First-principles data

formula & symmetry & system & method & remark & result \\
\hline
I⁺ fragment ion production via e⁻ + FeI(CO)2 → Fe(CO)2 + I⁺ + 2e⁻ in the gas phase & - & - & CCSD(T)//ωB97X-D3(BJ) & not checked against measurements; includes a large, rough spin-orbit shift; spin-contaminated & thermochemical threshold energy at 0 K 13.05 eV \\
asymmetric 41.0° grain boundary (1 -11 7)/(3 -3 1) (Σ57) in CsCl-type RuAl & - & - & LAK + Landauer transport & the same calculation in r2SCAN missed its lab check on pure metals' clean boundaries; a form of nearly equal energy has another resistance & specific resistance 1.41 fΩ m²; mean electron reflection probability (incident from the (1 -11 7) grain) 65.4 %; mean electron reflection probability (incident from the (3 -3 1) grain) 66.0 %; Landauer conductance per area 0.4649 ×10¹⁵ S/m² \\
amorphous SiO2 surface with an OH density of 4.1 nm⁻² & - & reaction O-[C5H13O2Si]* + RuCp2 → O-Ru(C5H5)* + [C5H13O2Si]C5H5 (RuCp2 = bis(cyclopentadienyl)ruthenium) at a full inhibitor layer of trimethoxy(propyl)silane (bound by Si(nPr)(OMe)3 + H* → SiC5H13O2* + CH4O; 2.8 per nm²), less one molecule per cell,, 10 Pa gas pressure, 1.45 nm² cell & transition-state theory on optB88-vdW//r2SCAN+rVV10 & not checked against measurements; a higher saddle may lie on the way; from a constrained structure, not a true saddle; one patch of a glass that a learned potential made; the slab has a lower form; with estimated vibrations & log10 of the rate constant of the reaction from the adsorbed state in s⁻¹ (250 °C) -24.3 \\
amorphous InGaZnO4 quenched at 270 K/ps & - & O atom (bonded to 3 Ga; 3.06 Å from the defect) at an O vacancy holding one H (charge -1; as H on metal; the missing O was bonded to 2 In and 1 Ga; nearest metals Ga at 1.6 Å, In at 2.1 Å, In at 2.7 Å, Ga at 3.5 Å and Ga at 3.6 Å) & r²SCAN & such values missed their lab check; a learned potential made the glass; it may ionize in a larger cell; metals trap two of the electrons, and in HSE06 such forms are almost never as stable as charge +1 & quadrupole coupling C_Q of ¹⁷O 6.93 MHz; field-gradient asymmetry η 0.39 \\
amorphous In-Ga oxide (In:Ga = 1:5) & - & In atom (neighbours O at 2.10, 2.12, 2.18, 2.20, 2.26 and 2.38 Å; nearest metal Ga at 2.95 Å; 4.54 Å from the defect) at an O vacancy holding one H (charge 0; as H on metal; the missing O was bonded to 3 Ga; nearest metals Ga at 1.7 Å, Ga at 1.8 Å, Ga at 2.2 Å, Ga at 3.4 Å and Ga at 3.5 Å) & LAK on r2SCAN geometries & a learned potential made the glass; it may ionize in a larger cell; this form is never the stable one in HSE06 & net s spin on the atom (in its PAW sphere) 0.003 electrons; net p spin on the atom (in its PAW sphere) 0.000 electrons; net d spin on the atom (in its PAW sphere) 0.000 electrons \\
amorphous Al2O3 surface with an OH density of 7.2 nm⁻² & - & reaction Mo(CO)6 → Mo(CO)5* + CO at a full inhibitor layer of acetylacetone (enol) (bound by Hacac + OH* → C5H7O2* + H2O; 3.6 per nm²), less one molecule per cell,, 10 Pa gas pressure, 1.11 nm² cell & transition-state theory on HSE06-D3(BJ)//r2SCAN+rVV10 & not checked against measurements; one patch of a glass that a learned potential made; the slab has a lower form; with estimated vibrations & log10 of the rate constant of the reaction from the adsorbed state in s⁻¹ (250 °C) -4.1 \\
gas-phase protolysis CoCp(CO)2 + HCOOH → Co(HCOO)(CO)2 + CpH & - & - & ωB97X-D3(BJ) & - & Co-C distance (reacting bond in the first reactant) 2.06 Å; Co-C Mayer bond order (reacting bond in the first reactant) 2.08; Hirshfeld charge on the Co in the first reactant 0.00 e; H-O distance (reacting bond in the second reactant) 0.97 Å; H-O Mayer bond order (reacting bond in the second reactant) 0.95 \\
oxygen vacancy in amorphous In–Ga–Zn–O (In:Ga:Zn = 4:1:1) & - & - & HSE & a learned potential made the glass; not checked against measurements & standard deviation over sites of the lowest single-hop barrier (charge +2, the vacancy moves) 0.24 eV \\
an isolated pair of neutral Si and Os atoms & - & lowest electronic state found, spin-unrestricted & scalar-relativistic ωB97M-V & unlike r2SCAN's & net number of unpaired spins (0.6 Å apart) 0.00 \\
β-MoSi2 & P6222 & interstitial P & DD-RSH-CAM + a hydrogenic model with r2SCAN's band mass & an unsure finite-size correction; a lower state may be missing; this method missed its lab check & transition level above valence band (0/-1) 0.00 eV; transition level below conduction band (0/-1) 0.36 eV \\
monoclinic P21/c ZrO2 with 12.5% cation-site La doping and 3.12% of O sites vacant for charge compensation & - & stress-free, Zr28La4O62 SQS supercell, one configuration & r²SCAN & not checked against measurements & mean optical permittivity 4.75 \\
elementary step HN(CH3)2* + * → N(CH3)2* + H* on Ir(111) & - & - & optB88-vdW//rev-vdW-DF2 & the same calculation in rev-vdW-DF2 missed its lab check & activation barrier from the adsorbed reactant 1.13 eV; energy of the transition state relative to the gas-phase reactant -0.45 eV \\
the gas-phase dissociative ionization e⁻ + PbH → Pb⁺ + H + 2 e⁻ & - & - & PBE0-D3(BJ)//ωB97X-D3(BJ) & not checked against measurements & thermochemical threshold energy at 0 K 8.93 eV \\
4H-silicon carbide & - & Nb substitutional on C, 4H, C(k) site, charge state +2, 1 unpaired electron, off-center Nb, free-carrier scattering neglected, defect concentration 1×10²⁰ cm⁻³, directionally averaged & r2SCAN + T-matrix and Boltzmann transport & this method missed its lab check on dopants that give free carriers; the defect's scattering is probably a little low; leaves out scattering by the defect's spin or reorientation & lattice thermal conductivity at 300 K (free paths limited by boundaries to 20 nm) 20.0 W/(m K); lattice thermal conductivity at 300 K (free paths limited by boundaries to 100 nm) 35.5 W/(m K); lattice thermal conductivity at 300 K (free paths limited by boundaries to 1000 nm) 57.1 W/(m K) \\
reaction Ni(acac)2* → Ni(acac)* + acac* on Si-terminated NiSi2(111) & - & acac: acetylacetonate & optB88-vdW//rev-vdW-DF2 & the same calculation in rev-vdW-DF2 missed its lab check; no saddle, and the path may rise further & energy of the proposed path's top above the adsorbed reactant 0.14 eV; energy of the proposed path's top relative to the gas-phase reactant -1.83 eV \\
the reaction 3 MoO2F2(g) + 2 CH3CH2I(g) → Mo(s) + 2 MoOF3(g) + 4 CO(g) + 5 H2(g) + 2 I(g) & - & - & optB88-vdW//rev-vdW-DF2 & this method missed its lab check, putting depositions too far uphill & electronic reaction energy 12.01 eV; reaction free energy with each gas at 1 bar (200 °C) 5.78 eV; reaction free energy with each gas at 1 bar (300 °C) 4.71 eV; reaction free energy with each gas at 1 bar (400 °C) 3.63 eV \\
Al/β-Mo2N(001) (single adatom, clean surface) & - & - & r2SCAN+rVV10 & this method missed its lab check on metal adatoms; the slab's magnetism may be an artefact & adsorption energy from the free atom (negative if bound) -4.065 eV \\
CHFI + F⁻ channel of DEA to gaseous CHF2I & - & - & PBE0-D3(BJ)//ωB97X-D3(BJ) & not checked against measurements & thermochemical threshold energy at 0 K 1.62 eV \\
wurtzite AlN alloyed with Mg and Sn at 12.5% and 12.5% of the cation sites, respectively & - & cell relaxed to zero stress, single Al36Mg6Sn6N48 SQS, all units switched together via the layered hexagonal phase & HSE06 on r2SCAN+rVV10 geometries & - & calculated band gap (at the transition state) 2.99 eV \\
regular Si-Si bond near the SiO2/Si(110) interface (model 2) & - & 1.8 Å into the Si from interface 2, at a site bonded to 1 O + 3 Si, Fermi level at the VBM of Si & HISS & one site in one model; not checked against measurements & formation energy from the neutral site as built (charge 0) 0.00 eV \\
half-Heusler SnAuMg & - & (111)-oriented single crystal, current in the (111) plane at 90° to [10-1], completely diffuse boundary scattering at the surfaces & r2SCAN + a Boltzmann size-effect model & not checked against measurements; its bulk resistivity comes from a calculation that missed its lab check & thin-film resistivity at 295 K (5 nm thick) 20.1 μΩ cm; thin-film resistivity at 295 K (10 nm thick) 13.8 μΩ cm; thin-film resistivity at 295 K (20 nm thick) 10.4 μΩ cm \\
third intermediate in the aqueous cleavage of the Sn-O bond of Sn(OH)3-OGa(OH)2(H2O) (a cluster model of an oxide of In, Ga, Zn or Sn, such as IGZO or ITO) by H3PO4 & - & 3 further explicit waters, etchant at 1 mol/L, a path on which the metal first binds the new group; at this point: with the bond whole and a new group other than water on the metal & ωB97M-V/SMD//B3LYP-D4 & - & Sn-O Wiberg bond order (bond to the leaving group) 0.35; intrinsic atomic orbital charge on the central Sn 1.96 e; intrinsic atomic orbital charge on the leaving O -0.83 e \\
Ga7Cs & R-3m, no. 166 & structure optimized with r2SCAN & GGA-PBEsol & - & mean Fermi velocity 6.54 ×10⁵ m/s \\
gas-phase dissociative ionization e⁻ + SnH2(iPr) → SnH(iPr)⁺ + H + 2 e⁻ & - & - & CCSD(T)//ωB97X-D3(BJ) & not checked against measurements & thermochemical threshold energy at 0 K 9.72 eV \\
Al–I scission in adsorbed [MeC(NMe)2]AlI yielding surface-bound [MeC(NMe)2]Al and I fragments on Al/Ni-terminated NiAl(110) & - & Me-amd: N,N'-dimethylacetamidinate & rev-vdW-DF2 & this method missed its lab check; the saddle has no imaginary mode on a rigid slab & activation barrier from the adsorbed reactant 0.17 eV \\
the gas-phase abstraction Hf(CH3O)4 + H → Hf(CH3O)3(HCHO) + H2 & - & - & transition-state theory with Eckart tunneling on ωB97M-V//ωB97X-D3(BJ) & not checked against measurements & log10 of the reaction probability per collision (100 °C, high-pressure limit) -3.8; log10 of the reaction probability per collision (200 °C, high-pressure limit) -3.3; log10 of the reaction probability per collision (300 °C, high-pressure limit) -2.9; log10 of the reaction probability per collision (400 °C, high-pressure limit) -2.6 \\
CH3CC* → CH2CC* + H* on the Al-terminated θ-CuAl2(001) surface & - & - & harmonic transition-state theory on r2SCAN+rVV10//rev-vdW-DF2 & the same calculation in rev-vdW-DF2 missed its lab check on barriers; the surface itself rearranges & log10 of the forward rate constant in s⁻¹ (200 °C) 2.2; log10 of the forward rate constant in s⁻¹ (300 °C) 4.2; log10 of the forward rate constant in s⁻¹ (400 °C) 5.6; log10 of the backward rate constant in s⁻¹ (300 °C, per site at unit coverages) 4.5 \\
non-crystalline In–Ga–Zn oxide with [In]:[Ga]:[Zn] = 1:2:1 & - & In atom (with a share of the trapped electrons; neighbours O at 2.12, 2.15, 2.19 and 2.29 Å; nearest metal Ga at 2.53 Å; 1.76 Å from the defect) at an O vacancy holding one H (charge -1; as H on metal; the missing O was bonded to 1 In, 2 Ga and 1 Zn; nearest metals Ga at 1.6 Å, In at 1.8 Å, Ga at 2.1 Å, Zn at 2.6 Å and Zn at 3.6 Å) & r²SCAN & a learned potential made the glass; metals trap two of the electrons, and in HSE06 such forms are almost never as stable as charge +1 & gain of s electrons in the atom's sphere (relative to the same atom without the defect) 0.10 \\
N(Si)2 dangling-bond defect near the Si(001)/Si4O5N2 interface & - & 3.7 Å into the amorphous Si4O5N2 from interface 2, total charge 0, reaction: N-H → bare N + H on a nearby anion & HISS & one path at one site in one model; not checked against measurements & forward barrier 3.14 eV; reverse barrier 0.43 eV; reaction energy (final less initial state) 2.71 eV \\
acid dissociation [AsCl(OH)2] ⇌ [AsOCl(OH)]⁻ + H⁺ in water & - & - & PBE0-D3(BJ)/SMD//B3LYP-D4 with 12 explicit outer waters & the same calculation in ωB97M-V/SMD missed its lab check; the method's mean absolute error on like measurements is 2.2 log units & pKa at 25 °C 5.9 \\
magnesium-doped wurtzite ZnO (50% of cation sites) with dopants only in alternate basal planes & - & Zn24Mg24O48 cell at zero stress, uniform ferroelectric switching through the h-BN-like structure & HSE06 on r2SCAN+rVV10 geometries & - & calculated band gap (at the transition state) 3.49 eV \\
the reaction NbCl* → Nb* + Cl* on Si-terminated NbSi2(10-12) & - & - & rev-vdW-DF2 & - & Nb-Cl distance in the transition state (breaking bond) 3.40 Å; magnitude of the transition state's imaginary frequency (rigid slab) 132 cm-1; net Bader charge on the adsorbate in the transition state 0.09 e; zero-point correction to the forward barrier -0.01 eV \\